Compound & Space group & Functional & Result & observed \\
\hline
Cs$_{4}$CuSb$_{2}$Cl$_{12}$ & C2/m & r2SCAN+rVV10 & hole effective mass along [010] 0.57 m_0; hole effective mass m$_{h}$* at 9° from [100] 1.5 m_0; hole mass 9° off the ab-plane normal 3.9 m_0 & - \\
Gd$_{3}$AgSiS$_{7}$ & P6$_{3}$ & r2SCAN meta-GGA & volume 21.1 Å^3/atom & - \\
Sr$_{2}$Ir$_{5}$Zn$_{12}$ & R$\bar{3}$m & r2SCAN meta-GGA & Fermi-level DOS projected onto Sr 4d orbitals (per eV per Sr atom) 0.87; Fermi-level DOS projected onto Ir 5d orbitals (per eV per Ir atom) 0.94; Fermi-level DOS projected onto Zn 3d orbitals (per eV per Zn atom) 0.015 & - \\
tellurium dioxide & P$\bar{1}$ & r2SCAN+rVV10 & bulk modulus K 37 GPa & TeO2 (tetragonal, P41212): bulk modulus = 47.35 GPa (298 K, adiabatic, Hill average from single-crystal constants, ultrasonic pulse) \\
K2CeTa5O15 & P4/mbm & r2SCAN+U & μ$_{0M}$ 0.038 T & - \\
CrNi6Zn & P4/mmm & r2SCAN meta-GGA & shortest Cr–Ni bond length 2.48 Å; minimum Ni–Ni interatomic distance 2.48 Å; shortest Ni–Zn bond length 2.50 Å & - \\
Tl$_{4}$Y$_{3}$PaTe$_{8}$ & R$\bar{3}$m & r2SCAN+rVV10 & average Tl Bader charge 0.49 e; average Y Bader charge 1.83 e; average Pa Bader charge 1.79 e; average Te Bader charge -1.16 e & - \\
TiVNi & P4/nmm & r2SCAN meta-GGA & mean imaginary part of the interband dielectric function from 800 to 2500 nm 45 & - \\